{"compound": "HfCu4Cd", "space_group": "F-43m", "method": "MACE-MPA-0 (machine-learned potential)", "remark": "without LO-TO splitting", "highest zone-center phonon [cm⁻¹]": 279}
{"compound": "MgPbSn2Se4", "space_group": "P2/m", "method": "SG4", "volume [Å³ per atom]": 25.3}